When a freestanding sheet of BaSr3F4I4 is calculated with MACE-MPA-0 (machine-learned potential), the mean in-plane Young's modulus of the sheet is 38.51 N/m.
We ran PBEsol on a freestanding sheet of BN (boron nitride) and found that its mean in-plane Young's modulus of the sheet is 276.9 N/m.
When a freestanding sheet of GeC (germanium carbide) is calculated with PBE, the mean in-plane Young's modulus of the sheet is 141.7 N/m.
When a freestanding sheet of Cd2PbBr6 is calculated with PBEsol, the mean in-plane Young's modulus of the sheet is 20.88 N/m.
When a freestanding sheet of Al3BN4 is calculated with LDA, the mean in-plane Young's modulus of the sheet is 139.8 N/m.
When a freestanding sheet of InGa3Te2SeS is calculated with PBE, the mean in-plane Young's modulus of the sheet is 53.62 N/m and the energy of mixing from In4Te2SeS and Ga4Te2SeS as such sheets is 17.53 meV/atom.
When a freestanding sheet of ZrTaSe4 is calculated with PBE, the mean in-plane Young's modulus of the sheet is 70.49 N/m.
We ran PBEsol on a freestanding sheet of HfS2 (hafnium(IV) sulfide) and found that its mean in-plane Young's modulus of the sheet is 82.41 N/m.
When a freestanding sheet of H2Al2SO3 is calculated with PBEsol, the mean in-plane Young's modulus of the sheet is 162.1 N/m.
We ran r2SCAN on a freestanding sheet of InTe (indium(II) telluride) and found that its mean in-plane Young's modulus of the sheet is 45.12 N/m.
We ran PET-OMat-S (machine-learned potential) on a freestanding sheet of AlGaSeS and found that its mean in-plane Young's modulus of the sheet is 67.09 N/m.
When a sheet of TiSeTe is calculated with r2SCAN, the mean in-plane Young's modulus of the sheet is 65.14 N/m.